First-principles data

| formula | system | method | remark | result |
|---|---|---|---|---|
| amorphous indium gallium oxide with an atomic In:Ga ratio of 2:1 | In atom (bonded to 6 O; 3.92 Å from the defect) at an O vacancy holding two H (charge 0; as two H on metals; the missing O was bonded to 2 In and 2 Ga; nearest metals In at 1.9 Å, Ga at 2.1 Å, In at 2.1 Å, Ga at 2.9 Å and Ga at 3.4 Å) | r2SCAN | such values missed their lab check, which had only other elements; a learned potential made the glass; includes a lasting rearrangement of the glass | quadrupole coupling C_Q of ¹¹⁵In 206 MHz; field-gradient asymmetry η 0.30 |
| amorphous indium zinc oxide with an atomic In:Zn ratio of 2:1 | In atom (bonded to 5 O and 1 H; to 5 O without the defect; 1.87 Å from the defect) at interstitial H (charge -1; as H on metal; nearest metals In at 1.8 Å, In at 1.9 Å, Zn at 2.6 Å, In at 3.2 Å and Zn at 3.5 Å) | HSE06 on r2SCAN geometries | such values missed their lab check, which had only other elements; a learned potential made the glass; usually not the lowest form at this charge | quadrupole coupling C_Q of ¹¹⁵In 124 MHz |
| amorphous In-Zn oxide (In:Zn = 1:2) | In atom (bonded to 5 O at 2.04 to 2.47 Å), defect-free, quenched sample 4 | r2SCAN with semicore states | such values missed their lab check, which had only other elements; a learned potential made the glass | quadrupole coupling C_Q of ¹¹⁵In 184 MHz |
| amorphous 2:1:3 indium-gallium-zinc oxide | In atom (bonded to 6 O at 2.07 to 2.48 Å), defect-free, quenched sample 5 | r2SCAN with semicore states | such values missed their lab check, which had only other elements; a learned potential made the glass | quadrupole coupling C_Q of ¹¹⁵In 190 MHz |
| amorphous indium zinc oxide with an atomic In:Zn ratio of 5:1 | In atom (bonded to 5 O; 3.63 Å from the defect) at interstitial H (charge -1; as H on metal; nearest metals In at 1.8 Å, In at 2.3 Å, In at 2.5 Å, In at 3.1 Å and In at 3.1 Å) | LAK on r2SCAN geometries | such values missed their lab check, which had only other elements; a learned potential made the glass; usually not the lowest form at this charge; includes a lasting rearrangement of the glass | quadrupole coupling C_Q of ¹¹⁵In -178 MHz |
| amorphous 3:2:1 indium-gallium-zinc oxide | In atom (bonded to 5 O; 3.34 Å from the defect) at an O vacancy with two H 2.1 and 4.1 Å away (charge +2; as one H on metal and a hydroxyl; the missing O was bonded to 1 In and 2 Ga; the metals nearest to the vacant site are Ga at 2.4 Å, In at 2.5 Å, Ga at 2.6 Å, In at 3.2 Å and In at 3.3 Å) | r2SCAN | such values missed their lab check, which had only other elements; a learned potential made the glass | quadrupole coupling C_Q of ¹¹⁵In -204 MHz; field-gradient asymmetry η 0.78 |
| amorphous 4:1:1 indium-gallium-zinc oxide | In atom (bonded to 4 O and 1 H; to 5 O without the defect; 2.14 Å from the defect) at an O vacancy holding two H (charge +2; as one H on metal and a hydroxyl; the missing O was bonded to 3 In; nearest metals In at 2.1 Å, In at 2.1 Å, In at 2.2 Å, In at 3.0 Å and In at 3.5 Å) | HSE06 on r2SCAN geometries | such values missed their lab check, which had only other elements; a learned potential made the glass; the structure isn't a minimum in HSE06 | quadrupole coupling C_Q of ¹¹⁵In 428 MHz |
| In2O3 in the amorphous state | In atom (bonded to 6 O; 3.81 Å from the defect) at an O vacancy holding one H (charge +1; as H on metal; the missing O was bonded to 4 In; nearest metals In at 2.0 Å, In at 2.4 Å, In at 2.5 Å, In at 2.6 Å and In at 3.4 Å) | r2SCAN | such values missed their lab check, which had only other elements; a learned potential made the glass | quadrupole coupling C_Q of ¹¹⁵In 170 MHz; field-gradient asymmetry η 0.49 |